DFT results

| Formula | Symmetry | System | Theory | Result |
|---|---|---|---|---|
| Ba5SrTa36O96 | C2 | - | HSE06 | calculated band gap 3.81 eV |
| GdInO3 | P63cm | face: (1 1 10) | a learned potential, on slabs that it relaxed and DFT didn't | area-weighted surface energy of the Wulff shape (MLIP-relaxed slabs, no DFT relaxation) 1.33 J m-2; surface area share of the dominant form in the equilibrium morphology (slabs relaxed by ML potential, not DFT) 66 %; flatness of the Wulff construction from slabs optimized with a machine-learned interatomic potential and not with DFT 1; elongation of the equilibrium crystal shape from slabs relaxed with a machine-learned potential rather than DFT 1.6; Wulff shape sphericity (MLIP-relaxed slabs, no DFT relaxation) 0.89; {1 1 10} share of the equilibrium crystal shape's surface, from slabs relaxed with a machine-learned potential rather than DFT 1 % |